Calculations on Zr2Ga3 (space group Cmcm) with HSE06 yield a calculated electronic band gap of 0.00 eV.

With r2SCAN, we obtain for tetragonal CuMo2Al3 (space group P4/mmm) (using the Ti3Mo2Cu cell parameters) a calculated electronic band gap of 0.00 eV.

Calculations on tetragonal Zr3C2 (space group P4/mbm) (using the Zr3B2 cell parameters) with PBEsol yield a calculated electronic band gap of 0.00 eV.

With HISS+SOC, we obtain for tetragonal VHfSb (space group I4/mmm) a calculated electronic band gap of 0.00 eV.

Calculations on orthorhombic IrLaSi2 (space group Cmcm) with HISS yield a calculated electronic band gap of 0.00 eV. In the lab, it shows a band gap of 0 eV (oC16 (CeNiSi2 type), a metal, no gap).

Calculations on Pb2HfNbO6 (space group I4mm) with OFR2 yield a calculated electronic band gap of 0.00 eV.

With GLLB-SC, we obtain for trigonal ZnLiNaTe2 (space group P3m1) (+1.5% isotropic strain within the (0001) plane) a calculated electronic band gap of 1.63 eV.

Calculations on trigonal Au2ScYSi2 (space group P3m1) with HSE06 yield a calculated electronic band gap of 0.00 eV.

With PBEsol+DMFT, we obtain for tetragonal NaCoBa2N (space group P4/mmm) a calculated electronic band gap of 0.00 eV.

With vdW-DF-C09, we obtain for cubic TiCaF6 (space group Fm-3m) a calculated electronic band gap of 4.87 eV.

Calculations on Mg3Y3PtCu2 (space group P-62m) (at 4 GPa) with LDA yield a calculated electronic band gap of 0.00 eV.

With PBEsol+SOC, we obtain for CoNiAl2 (space group Fm-3m) (on the lattice of NiAgAl2) a calculated electronic band gap of 0.00 eV.

With r2SCAN, we obtain for TiMnRh2 (space group Pmmm) a calculated electronic band gap of 0.00 eV.

Calculations on tetragonal I (space group I4/mmm) with optB88-vdW yield a calculated electronic band gap of 0.00 eV. In the lab, I2 (orthorhombic) shows a band gap of 1.3 eV (approximate value).

Calculations on orthorhombic SnHgCu2Se4 (space group Amm2) with M06-SX yield a calculated electronic band gap of 0.00 eV. Experiment gives SnHgCu2Se4 (tetragonal, I-42m) a band gap of 0.17 eV.

With HISS, we obtain for 3R-Ta2CS2 (+3% biaxial strain parallel to (0001), zero out-of-plane strain) a calculated electronic band gap of 0.00 eV.

With optPBE-vdW, we obtain for monoclinic AgCuCe2O2S2 (space group P21/m) a calculated electronic band gap of 0.00 eV.

Calculations on triclinic C18H10Cl2O2Te2 (space group P-1) with LDA yield a calculated electronic band gap of 0.84 eV.

Calculations on orthorhombic CoIr5 (space group Amm2) (up-up-down-down spin configuration) with PBEsol yield a calculated electronic band gap of 0.00 eV.

With LDA, we obtain for tetragonal C5H5NO (space group P41212) (at p = 6 GPa) a calculated electronic band gap of 3.03 eV.

Calculations on monoclinic ZnAg2SiO4 (space group Pc) (+1.6% isotropic strain within the (001) plane) with HSE06 yield a calculated electronic band gap of 2.25 eV.

With HSE06, we obtain for tetragonal Bi4Au4Sr (space group I4/m) a calculated electronic band gap of 0.00 eV.

Calculations on orthorhombic ReMo3S6Te2 (space group Imm2) (+0.75% isotropic strain within the (010) plane) with r2SCAN+D3(BJ) yield a calculated electronic band gap of 0.00 eV.

With HSE03, we obtain for AuAg (space group I41/amd) (started as I41/amd) a calculated electronic band gap of 0.00 eV.

Calculations on cubic CO2 (space group Pa-3) with HSE06+D3 yield a calculated electronic band gap of 8.57 eV.

With HSE06, we obtain for monoclinic B6As5Sb (space group Cm) (-1% isotropic strain within the (001) plane) a calculated electronic band gap of 1.40 eV.

With rev-vdW-DF2, we obtain for trigonal W2NbS4Se2 (space group P-3m1) a calculated electronic band gap of 0.00 eV.

With r2SCAN, we obtain for tetragonal In5Ru4Fe (space group P4/mmm) (at p = 7.5 GPa) a calculated electronic band gap of 0.00 eV.

With GW (G0W0 from PBE), we obtain for rock-salt CdS (space group Fm-3m) a calculated electronic band gap of 0.97 eV. Measurements on CdS (phase not stated) find a band gap of 2.42 eV (direct, bulk).

With HSE06, we obtain for trigonal MnLiTl2H6 (space group P-3m1) (at p = 2 GPa) (remark: doubtful) a calculated electronic band gap of 0.88 eV.

With r2SCAN+D3(BJ), we obtain for rhombohedral ordered Mg0.25Hg0.75S (space group R3m) (using the MgCd3S4 cell parameters) a calculated electronic band gap of 0.37 eV.

Calculations on hexagonal AuCaAs (space group P-6m2) with HSE12s yield a calculated electronic band gap of 0.00 eV.